Simulation summary

Co (P63/mmc), cleavage through a sheet of interstitial O in the (0001) plane, 4.78 O per nm² or 1 per 4 primitive cells of the plane, neutral cell, cut between atomic planes 1.98 Å apart by r²SCAN on rescaled PBEsol geometries (remark: not checked against measurements) -> change in relaxed work of separation per O atom (bulk-to-surface segregation energy, negative if embrittling) -2.64 eV, change in relaxed work of separation ΔW_sep/W_sep,0 relative to the pure crystal -45.6 %, ideal work of separation to form two relaxed surfaces 2.38 J m-2